{"formula": "Ho3GaO6", "sg": "Cmc21", "xc": "r²SCANh", "remark": "4f levels left out", "theoretical min. direct gap [eV]": 5.33, "theoretical SOC-corrected band gap [eV]": 5.18}
{"formula": "CoAl3O6", "sg": "R3", "xc": "DFT-HSE06", "theoretical min. direct gap [eV]": 4.82}
{"formula": "Al4AsP3", "sg": "P-43m", "xc": "DFT-HSE06", "theoretical min. direct gap [eV]": 1.96, "theoretical SOC-corrected band gap [eV]": 1.91, "ρ_calc [g/cc]": 2.71, "energy relative to competing phases [meV per atom]": 6}
{"formula": "MgCd2Se2S", "sg": "Cmc21", "xc": "DFT-HSE06", "theoretical min. direct gap [eV]": 2.41, "theoretical SOC-corrected band gap [eV]": 2.31, "ρ_calc [g/cc]": 4.54, "energy relative to competing phases [meV per atom]": 32}